Calculated properties

| Crystal | Symmetry | Functional | Formation energy [eV/atom] |
|---|---|---|---|
| NaCaP | P4/nmm | r2SCAN | -0.96 |